First-principles data

V_O + Cl near the HfO₂/Si(001) interface, 0.3 Å into the amorphous HfO₂ from interface 1, the upper (001) face of silicon against HfO₂
functional: HISS
remark: one site in one model; the defect moves or rebonds away from this site; a nearby site is lower; includes a wider rearrangement of the stack; not checked against measurements
energy of the passivation reaction with respect to free Cl₂ molecules, for a Fermi level at the center of the Si bandgap (negative values exothermic): -2.69 eV
ΔE_pass (from HCl, 1/2 H₂ released, E_F at Si midgap, negative if exothermic): -1.67 eV

Cl-decorated V_N near the interface between Si₃N₄ and the polar Al₀.₂₅Ga₀.₇₅N surfaces, within Al₀.₂₅Ga₀.₇₅N at 1.4 Å from interface 1, formed by Si₃N₄ and the metal-polar (0001) surface of Al₀.₂₅Ga₀.₇₅N
functional: hybrid DFT (HSE06)
remark: one site in one model; not checked against measurements
energy of reaction for passivation, with the atomic chemical potential fixed by Cl₂ molecules and E_F at the centre of the Al₀.₂₅Ga₀.₇₅N band gap (negative if energy is released): -0.91 eV
ΔE_r of passivation by HCl releasing 1/2 H₂ (ΔE_r < 0 exothermic), E_F = midgap of Al₀.₂₅Ga₀.₇₅N: 0.07 eV

a Si dangling bond (backed by two Si and one Ge) with added Cl near the interface of HfO2/SiO2 on Si0.5Ge0.5(001) strained to Si, 0.6 Å into the Si0.5Ge0.5 from interface 1, the upper (001) face of Si0.5Ge0.5 against SiO2
functional: HISS
remark: one site in one model; the site was built around H, so may be tight; a lower structure may be missing; not checked against measurements
energy of reaction for passivation, with the atomic chemical potential fixed by Cl₂ molecules and E_F at the centre of the Si₀.₅Ge₀.₅ band gap (negative if energy is released): -2.86 eV
ΔE_r of passivation by HCl releasing 1/2 H₂ (ΔE_r < 0 exothermic), E_F = midgap of Si₀.₅Ge₀.₅: -1.84 eV

near-interfacial V_O defect containing 2 added Cl atoms, a-SiO₂ on a-InGaZnO₄, z = 1.3 Å into amorphous InGaZnO₄, with z = 0 at interface 1
functional: HISS
remark: one site in one model; a lower structure may be missing; includes a wider rearrangement of the stack; not checked against measurements
reaction energy of passivation with Cl₂ as the atomic reservoir, E_F at midgap of amorphous InGaZnO₄ (negative if exothermic): 0.35 eV
passivation reaction energy (negative if exothermic) from 2 HCl, releasing H₂, Fermi level at mid-gap of amorphous InGaZnO₄: 2.39 eV

Cl-decorated V_O near the interface between amorphous Al₂O₃ and monolayer MoS₂, z = 1.5 Å into amorphous Al₂O₃, with z = 0 at interface 1
functional: HISS
remark: one site in one model; includes a wider rearrangement of the stack; a lower structure may be missing; not checked against measurements
passivation energy with atoms taken from or released to Cl₂ molecules, E_F at mid-gap of 1L MoS₂ (negative exothermic): -1.47 eV
passivation reaction energy (negative if exothermic) from HCl, releasing 1/2 H2 (Fermi level at mid-gap of monolayer MoS2): -0.45 eV

Si dangling bond (backed by three N) with added Cl near the interface of SiO2 on Si3N4 (model 2), z = 2.3 Å into amorphous Si₃N₄, with z = 0 at interface 1
functional: HISS
remark: one site in one model; the site was built around H, so may be tight; a lower structure may be missing; not checked against measurements
reaction energy of passivation with Cl₂ as the atomic reservoir, E_F at midgap of amorphous Si₃N₄ (negative if exothermic): -3.10 eV
passivation reaction energy at the midgap Fermi level of amorphous Si₃N₄, HCl consumed and 1/2 H₂ formed (negative if exothermic): -2.08 eV